Cs3AuS (No. 194); PBEsol; E_f -0.56 eV per atom
AsB3O6 (No. 5); LAK; E_f -2.25 eV per atom